(110) tetragonal ordered PbS₀.₂Se₀.₈ surface [I4/mmm], film thickness 9.1 Å by PBEsol => EA 3.76 eV
GaAl2As3 [Imm2], (100) surface, 10.2 Å film by r2SCAN => EA 4.35 eV
(001) monoclinic ordered Hf₀.₅Ti₀.₅O₂ surface [C2/m], film thickness 21.7 Å by PBEsol => EA 3.96 eV
orthorhombic ordered W₀.₅Mo₀.₅S₂ [Pmmn], atomically thin sheet, thickness of 3 layers by HSE06@PBE => EA 3.82 eV